Simulation summary

low-density amorphous InGaZnO4 (5.53 g/cm³), Ga atom (bonded to 4 O; 3.61 Å from the defect) at interstitial H (charge -1; as a hydroxyl; nearest metals Zn at 2.4 Å, Zn at 2.6 Å, In at 2.8 Å, Zn at 3.2 Å and In at 3.3 Å)
functional: r2SCAN meta-GGA
remark: such values missed their lab check; a learned potential made the glass; metals trap two of the electrons, and in HSE06 such forms are almost never as stable as charge +1
nuclear quadrupole coupling constant C_Q of ⁷¹Ga: -24.1 MHz
electric-field-gradient (EFG) asymmetry η: 0.37